- MoAs (space group Cmcm): r2SCAN mass density 8.546 g cm⁻³, average nearest-neighbour interatomic distance 2.550 Å, lattice parameter along the a axis 3.275 Å, unit-cell parameter b 9.203 Å, unit-cell parameter c 4.407 Å, mean bond length between the As site and its 9 nearest neighbours 2.821 Å
- Au₂GeSb (space group R3m): HSE06 cell volume per atom 21.8 Å3/atom
- Lu₂MgO₄ (space group Imma): vdW-DF-cx (remark: doubtful: it includes the strain energy of another functional's geometry) formation energy -3.38 eV per atom
- Mg₄HgSe₂Te₃ (space group R3m): r2SCAN electron effective mass 0.15 m_e
- VScO₄ (space group Cmcm): HSE06 softest optical mode frequency at q = 0 (negative if unstable) 144.0 1/cm
- TiZn2Si (space group P4/mmm): PBEsol (remark: without LO-TO splitting) ω_max(Γ) 340 1/cm
- Ba₆Se₃Te₂S (space group C2/m): r2SCAN formation energy -2.28 eV per atom
- NaCl-type CrC, biaxial ε∥ = -1.6%, (110) plane: WC DOS within ~0.2 eV of EF 1.035 states/eV per atom, average Fermi velocity 2.528 10⁵ m/s, spin polarisation in the vicinity of the Fermi level 49.92 %, maximum atom-resolved spin moment 1.270 μ_B